Computed values

Rb2AgRhCl6 (Fm-3m), (1 1 0) facet, 14.0 Å thick by r²SCAN → computed minimum vertical band gap 0.736 eV
Cs2Cd2OSe2 (C2/m), (0 1 0) facet, 10.8 Å thick by HSE → computed minimum vertical band gap 2.562 eV